Ca2Au5Ga4 (space group Fmmm, #69) was studied in DFT (r2SCAN), where its color coordinate L* equals 83, its CIELAB a* equals 0.00, its CIELAB b* (+ yellow, − blue) equals 10 and its C* (CIELAB color) equals 10.

Within DFT (r2SCAN), Eu(OH)Br (space group C2/m) is found to have a b-axis hole mass mh,b of 50 m₀.

Within r²SCAN+rVV10, Ba3P2Se8 (space group P-3m1, #164) is found to have a B0 of 35 GPa.

Within DFT (r2SCAN), Ba3Ge5 (space group Cmcm, #63) is found to have an interband part of Im ε(ω) at a photon energy of 3 eV of 14 and an interband part of Im ε(ω) at a photon energy of 5 eV of 8.0.

Within DFT (r2SCAN), Rh2AuAl8 (space group C2/m, #12) is found to have an elastic modulus c11 of 231 GPa, an elastic modulus c12 of 81.7 GPa, an elastic modulus c13 of 94.4 GPa, an elastic modulus c22 of 208 GPa, an elastic modulus c23 of 87.5 GPa and an elastic modulus c33 of 242 GPa.

Within DFT (r2SCAN), Ba2Pd6Bi (space group C2/m, #12) is found to have an intensity reflection coefficient at 450 nm of 42 %, an intensity reflection coefficient at 550 nm of 44 %, an intensity reflection coefficient at 633 nm of 51 % and an intensity reflection coefficient at 650 nm of 51 %.

Within DFT (r2SCAN), Y8RhGa2 (space group C2/m, #12) is found to have an yttrium 4d occupation number per atom of 2.0, a mean energy of the filled yttrium 4d states measured from the Fermi level of -1.37 eV, a rhodium 4d occupation number per atom of 8.4, a mean energy of the filled rhodium 4d states measured from the Fermi level of -2.68 eV, a gallium 4s occupation number per atom of 1.2 and a mean energy of the filled gallium 4s states measured from the Fermi level of -6.28 eV.

La8As3NS3 (space group R-3m, #166) was studied in r²SCAN+rVV10, where its D(EF) equals 0.48 per eV per atom.

Ca3MgCu2 (space group C2/m, #12) was studied in DFT (r2SCAN), where its Ca 3d partial density of states at the Fermi level per eV per Ca atom equals 0.61 and its Cu 3d partial density of states at the Fermi level per eV per Cu atom equals 0.057.

Within r²SCAN+rVV10 shifted to the HSE06 gap, Li3PaBr8 (space group R-3m) is found to have a n⊥c (λ = 589 nm) of 2.03 and an index of refraction for c-polarized light (589 nm) of 1.99.

Na2MnGaS4 (space group I-4, #82) was studied in r²SCAN shifted to the HSE06 gap, where its calculated E_onset − Eg equals 0.06 eV, its photon energy at which the direct absorption coefficient reaches 10 μm⁻¹ equals 1.99 eV, its direct optical absorption coefficient α at λ = 589 nm equals 17 per μm and its η_max of an ideal 0.5 μm thick solar cell (direct transitions only) equals 24.4 %.

Within r²SCAN+U, Na4AlV3O8 (space group C2/m, #12) is found to have a μ_0M_s of 0.14 T.

Within DFT (r2SCAN), potassium pentazolate (space group Pnma, #62) is found to have a B0 of 18 GPa.

Within DFT (r2SCAN), Ba3Pd2Ga9 (space group Immm, #71) is found to have an intensity reflection coefficient at 450 nm of 54 %, an intensity reflection coefficient at 550 nm of 57 %, an intensity reflection coefficient at 633 nm of 59 % and an intensity reflection coefficient at 650 nm of 59 %.

Gd3NiPdAgIn3 (space group P-6) was studied in DFT (r2SCAN), where its ρλ along the worst axis equals 28.4 ×10⁻¹⁶ Ω m² and its spin polarization of the current equals -10 %.

Within hybrid DFT (HSE06), SrCrF4 (space group C2/c) is found to have a calculated VBM–CBM gap of 4.41 eV.